Q: What does r2SCAN give for orthorhombic Lu₃Ru₂Ge₃ (space group Cmcm) (structure optimized with r2SCAN, axes chosen so that c > b > a)?
A: The Sharvin conductance per unit area through the (001) plane is 0.165 ×10¹⁵ S/m², the Sharvin conductance per unit area through the (100) plane is 0.311 ×10¹⁵ S/m², the Sharvin conductance per unit area through the (010) plane is 0.201 ×10¹⁵ S/m², the Sharvin conductance per unit area through the (110) plane is 0.295 ×10¹⁵ S/m², the Sharvin conductance per unit area through the (101) plane is 0.301 ×10¹⁵ S/m² and the Sharvin conductance per unit area through the (011) plane is 0.189 ×10¹⁵ S/m².

Q: What does ωB97M-V//PBE0-D3(BJ) give for the gas-phase reaction MgH2 + NH3 → MgH(NH2) + H2 (remark: not checked against measurements)?
A: The 298 K reaction enthalpy is -44.5 kJ mol⁻¹, the ΔrG (298 K, 1 bar) is -43 kJ mol⁻¹, the ΔrG (500 K, 1 bar) is -43 kJ mol⁻¹ and the ΔrG (700 K, 1 bar) is -44 kJ mol⁻¹.

Q: What does RPBE//rev-vdW-DF2 give for the reaction Cu(iPr-amd)* → Cu* + iPr-amd* on Al-terminated θ-CuAl2(001) precovered with 6.6 CH3 per nm² (1.83 nm² cell, iPr-amd: N,N'-diisopropylacetamidinate) (remark: the surface itself rearranges; the layer rearranges into a higher form than its reference, and a lower one may exist)?
A: The transition-state energy relative to the adsorbed reactant is 1.29 eV, the transition-state energy referenced to the vapor-phase reactant is 0.94 eV and the change in transition-state energy from the clean surface, with both energies relative to the gas is 3.04 eV.

Task: estimate the transition-state theory on r²SCAN+rVV10 result for the reaction Hf-O + H2 → Hf-H + H-O of one molecule with one Hf-O bond in HfO₂ glass (scission of a representative 2.2 Å bond, with 8 O around the attacked hafnium and 3 Hf around the leaving oxygen, whose other bonds lie 103° and 144° from it) (remark: not checked against measurements; a learned potential made the glass; other bonds change too; may be several orders of magnitude too high; the search is unsure in glasses with a metal; rough, as the saddle's unstable mode wasn't resolved; the attacked bond doesn't fully break; a higher saddle may lie on the way; no tunnelling or back reaction).
Answer: base-10 logarithm of the per-bond reaction rate in s⁻¹ under equilibrium with the gas phase (p = 1 bar, T = 25 °C) -40.3

Q: What does harmonic transition-state theory on RPBE//rev-vdW-DF2 give for the reaction Al(dmap)Cl2* → Al(dmap)Cl* + Cl* on Al/Ni-terminated NiAl(110) (dmap: 1-dimethylamino-2-propoxide) (remark: an adsorbate has partly split; the saddle has no imaginary mode on a rigid slab)?
A: The base-10 logarithm of the forward reaction rate constant in s⁻¹ at 200 °C is 11.1, the base-10 logarithm of the forward reaction rate constant in s⁻¹ at 300 °C is 11.5 and the base-10 logarithm of the forward reaction rate constant in s⁻¹ at 400 °C is 11.8.

Q: What does transition-state theory on optB88-vdW//r²SCAN+rVV10 give for the reaction [C5H14NSi]* + SiH2(NEt2)2 → NEt2* + [C5H14NSi]SiH2(NEt2)* (SiH2(NEt2)2 = bis(diethylamino)silane) at a full inhibitor layer of (dimethylamino)trimethylsilane (bound by SiMe3(NMe2) → SiC5H14N* + ½ H2; 2.0 per nm²) on bare W(110) surface (surface cell area 1.48 nm², p = 10 Pa) (remark: not checked against measurements; from a constrained structure, not a true saddle; with estimated vibrations)?
A: The log k (base 10, k in s⁻¹) for the surface reaction from the adsorbed state at 250 °C is -27.2.

Task: estimate the transition-state theory on ωB97M-V//PBE0-D3(BJ) result for the gas-phase reaction In(OiPr) → In(OH) + propene (remark: not checked against measurements).
Answer: log10 of the HPL rate constant k∞ in s⁻¹ at 200 °C -15.3, log10 of the HPL rate constant k∞ in s⁻¹ at 300 °C -10.3 and log10 of the HPL rate constant k∞ in s⁻¹ at 400 °C -6.7

Task: estimate the r²SCAN ΔSCF on r²SCAN+rVV10 geometries result for an O atom (bonded to C, and to Ti of the surface) of intact adsorbed HCOOH on clean anatase TiO₂(101) (θ = 0.86 nm⁻²) (remark: not checked against measurements).
Answer: O 1s core-level shift (CLS) from the line of O bound to C in gas-phase HCOOH -0.59 eV, initial-state component of the O 1s binding energy shift with respect to O bound to C in gaseous HCOOH 1.26 eV and O 1s BE shift due to final-state effects, referenced to O bound to C in HCOOH vapor -1.85 eV

Q: What does ωB97M-V//ωB97X-D3(BJ) give for gaseous W(NMe2) (name: (dimethylamido)tungsten)?
A: The ground state multiplicity M is 4.

Task: estimate the r²SCAN ΔSCF on r²SCAN+rVV10 geometries result for a Si atom (in H4NSi3; bonded to 2 H and N, and to Ru of the surface) of reacted trisilylamine (split into H4NSi3 (on Al and Ru) and 5 × H (on Ru)) on bare RuAl (110) substrate (θ = 1.00 nm⁻²) (remark: its lab check passed, but had no case like this; other products may be lower).
Answer: Si 2p3/2 binding energy (referenced to the Fermi level, calibrated to one measured line) 99.32 eV

Q: What does r²SCAN + transition-state theory with a kT/h prefactor give for a Si dangling bond (backed by two Si and one O) near the interface of Hf0.5Zr0.5O2/SiO2 on Si(001) (0.6 Å into the Si from interface 1, the upper (001) face of Si against SiO2, total charge 0, reaction: Si• + H2 → Si-H + H) (remark: one path at one site in one model; the released atom ends up bonded, not free; the same calculation in HSE06 missed its lab check)?
A: The common logarithm of the forward rate coefficient in s⁻¹, with zero-point correction, at 125 °C is 3.8, the common logarithm of the forward rate coefficient in s⁻¹, with zero-point correction, at 400 °C is 7.7, the log10 of the reverse-reaction rate per second with zero-point vibrational energy correction, 125 °C is 6.0 and the log10 of the reverse-reaction rate per second with zero-point vibrational energy correction, 400 °C is 9.1.

Task: estimate the PBEsol on r²SCAN geometries result for the recoil ejection of NH2 from the surface of β-Si₃N₄(10-10) surface with 4.5 NH₂/nm² and 4.5 NH/nm² (whole NH₂ group kicked along the outward surface normal, 1 N–Si bond to the surface, group's N atom 0.52 Å below the topmost atom, 1.32 nm² cell, 0 K) (remark: not checked against measurements).
Answer: frozen-fragment dissociation energy for loss of neutral NH₂ 5.08 eV

Task: estimate the DD-RSH-CAM result for interstitial P in CuAu-ordered GaAlAs2 (space group P-4m2) (an ordered alloy) (remark: a lower state may be missing; a further charge may be stable; this method missed its lab check).
Answer: highest stable charge q 1 e and lowest stable charge state -1 e

Task: estimate the binary-encounter-Bethe (BEB) theory on Hartree-Fock orbitals with an ωB97M-V threshold result for gaseous Fe(NO) (name: nitrosyliron) (remark: not checked against measurements; its ionization threshold is unsure; Hartree-Fock's electronic state may differ from DFT's; a ground state's spin is unsure; spin-contaminated).
Answer: total electron-impact ionization cross section at 8 eV 0.190 Å², total electron-impact ionization cross section at 10 eV 0.636 Å², total electron-impact ionization cross section at 12 eV 1.14 Å², total electron-impact ionization cross section at 15 eV 1.86 Å², total electron-impact ionization cross section at 20 eV 2.94 Å² and total electron-impact ionization cross section at 30 eV 4.60 Å²

Q: What does HSE06 (partly with r²SCAN force constants) + T-matrix and Boltzmann transport give for a Ga-for-B substitution (Ga_B) in zinc-blende BP (space group F-43m) (defect charge q = 0, n_def = 1 × 10^20 cm^-3, T = 300 K, RTA solution) (remark: the same calculation in r2SCAN missed its lab check)?
A: The ν at 50% cumulative κL is 3.3 THz and the mean free path below which phonons carry 50% of the heat is 420 nm.

Q: What does r²SCAN+rVV10 give for the ligand transfer F* + Al(CH3)3 → CH3* + AlF(CH3)2, which hands CH3 to a top Sr atom (originally bonded to 7 F) on (111)-oriented SrF₂ surface (1.29 nm² supercell) (remark: the ligand ends on another atom)?
A: The change in zero-point energy from the separated reactants to the separated products is -0.03 eV.